DFT results

formula & space group & case & functional & remark & result \\
\hline
orthorhombic FeTeSe (1 0 0) surface & Pmn2₁ & thickness t = 3.8 Å & MS2 & doubtful: it includes the strain energy of another functional's geometry & specific surface energy 1.15 J m-2 \\
Mg3Zn2CdO6 & P31m & Ga substituting for Zn, 1 in 6 & PET-OMat-S (machine-learned potential) & - & substitution energy -0.42 eV \\
trigonal In₂AlP₂As & P3m1 & - & HSEsol & - & calculated direct gap Eg,dir 1.189 eV \\
monoclinic ordered VTa₀.₅Nb₀.₅O₄ & Pm & - & r2SCAN+rVV10 & doubtful: it includes the strain energy of another functional's geometry & E_f -2.90 eV per atom \\
monoclinic LaYC₂I₂ & Cm & - & PBE+D3(BJ) & - & DOS near EF (about ±0.2 eV) 0.298 states/eV per atom \\
trigonal ordered Ga₀.₅Al₀.₅N & P3m1 & germanium substitutional on gallium (Ge_Ga) (site 2 of 3), doped with 11.1% germanium & PBEsol & - & lattice parameter a 3.153 Å; unit cell dimension c 15.36 Å; average distance from the impurity site to the 4 nearest atoms 1.910 Å; lattice volume change on a per-atom basis 0.921 % \\
trigonal ordered TiS₁.₅Se₀.₅ & P3m1 & neutral missing sulfur atom (v_S) (site 3 of 3), 24-atom supercell, referenced to the pure elements & PET-OMat-S (machine-learned potential) & doubtful: it includes the strain energy of another functional's geometry & energy of formation 2.20 eV \\
tetragonal In₂GaSb₃ (1 0 0) surface & I-4m2 & thickness t = 9.2 Å & LDA & - & ionization potential (IP) 4.74 eV \\
monoclinic MgInAl₁₀ & C2/m & - & PBE & - & mean In–neighbor distance (12 nearest neighbors) 2.970 Å; mean Mg–neighbor distance (12 nearest neighbors) 2.958 Å \\
YSc2N3 & P-3m1 & (10-10) surface, 5.6 Å film & PBE & - & work function φ 3.72 eV \\
NbSe2 & P63/mmc & sheet, 1 layer & LDA & - & DOS near EF (about ±0.2 eV) 0.694 states/eV per atom \\
W₂MoS₄Se₂ & - & phosphorus substitutional on selenium (P_Se) (next to 2 Mo and 1 W) in a sheet, 1-in-6 replacement & MACE-MPA-0 (machine-learned potential) & - & substitution energy 1.02 eV \\